* orthorhombic SrCuO2: r2SCAN electronic DOS in a window of about ±0.2 eV centered on the Fermi energy 0.361 states/eV per atom, spin polarisation near the Fermi level -68.53 %, largest on-site spin moment 0.566 μB
* hexagonal Cu1 Ni5 (space group P-6m2): PBEsol electronic DOS in a window of about ±0.2 eV centered on the Fermi energy 1.681 states/eV per atom, spin polarisation near the Fermi level -77.83 %, modulus of rigidity (Hill average) 85.25 GPa, E_VRH 226.1 GPa, elastic stiffness coefficient c11 355.3 GPa, elastic stiffness coefficient c12 165.8 GPa
* orthorhombic La1 Ni4 Si1 (space group Cmmm): r2SCAN electronic DOS in a window of about ±0.2 eV centered on the Fermi energy 0.582 states/eV per atom
* rhombohedral Nb1 S3 Se3 Sn2 (space group R3): rev-vdW-DF2 electronic DOS in a window of about ±0.2 eV centered on the Fermi energy 0.246 states/eV per atom
* hexagonal N4 Ru1 Ti2 Zr1 (space group P-6m2), under 6 GPa: OFR2 electronic DOS in a window of about ±0.2 eV centered on the Fermi energy 0.696 states/eV per atom
* rhombohedral Ca1 Co1 F6 (space group R-3m): PBEsol electronic DOS in a window of about ±0.2 eV centered on the Fermi energy 0.714 states/eV per atom, spin polarisation near the Fermi level -99.97 %, largest on-site spin moment 0.729 μB
* tetragonal Al4 Ca2 In3 Li1 (space group P-4m2): HSE06 (remark: doubtful) electronic DOS in a window of about ±0.2 eV centered on the Fermi energy 0.179 states/eV per atom
* tetragonal Ge1 W1 Zr1 (space group I4/mmm): BEEF-vdW electronic DOS in a window of about ±0.2 eV centered on the Fermi energy 0.471 states/eV per atom
* D022-type trinickel aluminide: rSCAN electronic DOS in a window of about ±0.2 eV centered on the Fermi energy 1.270 states/eV per atom, average v_F 1.824 10⁵ m/s
* ZrIr7 (space group Fm-3m), -1% uniaxial strain along [110]: r2SCAN electronic DOS in a window of about ±0.2 eV centered on the Fermi energy 0.692 states/eV per atom, energy difference ΔE with respect to the unstrained lattice 2.534 meV/atom, uniaxial stress (tension positive) -5.483 GPa
* orthorhombic Bi1 Sc4 Se3 (space group Pmmm), -1.2% axial strain in the [010] direction: r2SCAN electronic DOS in a window of about ±0.2 eV centered on the Fermi energy 0.557 states/eV per atom, energy difference ΔE with respect to the unstrained lattice 1.787 meV/atom, uniaxial stress (tension positive) -2.199 GPa
* rhombohedral Al2 Co1 Fe4 (space group R-3m), in the Fe4CoGa2 lattice: r2SCAN electronic DOS in a window of about ±0.2 eV centered on the Fermi energy 0.622 states/eV per atom, spin polarisation near the Fermi level -36.52 %, largest on-site spin moment 2.584 μB
* HfAgF6 (space group R-3): TASK (remark: doubtful: a missing or small moment may come from starting with too little spin, or none) electronic DOS in a window of about ±0.2 eV centered on the Fermi energy 0.994 states/eV per atom
* rhombohedral Fe1 Hf2 Re3 (space group R-3m): optPBE-vdW electronic DOS in a window of about ±0.2 eV centered on the Fermi energy 0.899 states/eV per atom, spin polarisation near the Fermi level -15.06 %, largest on-site spin moment 1.978 μB
* Y2FeC (space group Immm): SOGGA electronic DOS in a window of about ±0.2 eV centered on the Fermi energy 0.801 states/eV per atom, average v_F 2.927 10⁵ m/s, spin polarisation near the Fermi level 5.68 %, largest on-site spin moment 0.885 μB
* cubic In1 Nb3 (space group Pm-3n), under biaxial strain of +2% in the (001) plane: rev-vdW-DF2 electronic DOS in a window of about ±0.2 eV centered on the Fermi energy 1.560 states/eV per atom